{"formula": "a-InZnO (In:Zn = 2:1)", "case": "O atom (bonded to 3 In; 3.63 Å from the defect) at an O vacancy (charge +2; the missing O was bonded to 3 In; nearest metals In at 2.0 Å, In at 2.5 Å, In at 3.4 Å, In at 3.5 Å and In at 3.7 Å)", "xc": "HSE06 on r2SCAN geometries", "remark": "such values missed their lab check; a learned potential made the glass", "¹⁷O QCC (C_Q) [MHz]": 5.23}